Calculated properties

Compound  Case  Method  Remark  Lowest formation energy plus long-range migration barrier (charge +2) [eV]
oxygen vacancy in low-density amorphous InGaZnO4 (4.75 g/cm³)  structure 8, 168 atoms per cell, EF = EC, μ = ½E(O2)  r²SCAN  a learned potential made the glass; not checked against measurements; corrected for the glass's own relaxation; a lower path may be missing  4.00